* tetragonal FeSi$_{2}$(0 0 1), 15.3 Å thick: optB88-vdW density of states within about 0.2 eV of the Fermi energy 0.436 states/eV per atom
* BaPdP (barium palladium phosphide) in I4$_{1}$md, (1 1 0) surface, 12.4 Å thick: HSE12 density of states within about 0.2 eV of the Fermi energy 0.349 states/eV per atom
* Ta2NiS4 in P-3m1, sheet, 2 layers: DFT-LDA density of states within about 0.2 eV of the Fermi energy 0.549 states/eV per atom, largest local spin magnetic moment μ$_{spin}$ 0.000 μ_B
* hexagonal Ni$_{3}$In(10$\bar{1}$0), 4.6 Å thick: BEEF-vdW density of states within about 0.2 eV of the Fermi energy 1.226 states/eV per atom, DOS spin polarization near E$_{F}$ -56.29 %, largest local spin magnetic moment μ$_{spin}$ 0.425 μ_B
* Hf$_{2}$PbC MAX phase(11$\bar{2}$0), 5.0 Å thick: r²SCAN+rVV10+SOC density of states within about 0.2 eV of the Fermi energy 0.617 states/eV per atom
* La-Fe-Au compound La$_{3}$FeAu in C2/m, (0 1 0) surface, 3.8 Å thick: WC density of states within about 0.2 eV of the Fermi energy 0.902 states/eV per atom, largest local spin magnetic moment μ$_{spin}$ 0.001 μ_B
* CaLaNi$_{4}$Ge$_{2}$ (calcium lanthanum nickel germanide) in P$\bar{6}$m2: HSE06 hybrid DFT density of states within about 0.2 eV of the Fermi energy 0.474 states/eV per atom
* Ba-Mg-Ag compound BaMgAg in Pnma, (0 0 1) surface, 4.5 Å thick: r²SCAN+SOC density of states within about 0.2 eV of the Fermi energy 0.863 states/eV per atom
* Ta$_{2}$RuCoSi$_{2}$ (tantalum ruthenium cobalt silicide) in R$\bar{3}$m, (11$\bar{2}$0) surface, 3.9 Å thick: r²SCAN+rVV10 density of states within about 0.2 eV of the Fermi energy 0.967 states/eV per atom
* RuH (ruthenium hydride) in Fm$\bar{3}$m, (0 0 1) surface, 11.9 Å thick: HSE06 hybrid DFT density of states within about 0.2 eV of the Fermi energy 0.460 states/eV per atom
* BaAgSi (barium silver silicide), slab model of the (11$\bar{2}$0) surface, ≈11-Å-thick layer with the outermost Ag substituted by Au, indices in the ordered crystal's lattice basis: DFT (PBEsol) density of states within about 0.2 eV of the Fermi energy 0.837 states/eV per atom
* Ca-La-Cu-Ga compound CaLaCuGa, slab model of the (110) surface, t ≈ 10 Å, outermost Ca atoms replaced with Ba: DFT (PBEsol) density of states within about 0.2 eV of the Fermi energy 0.681 states/eV per atom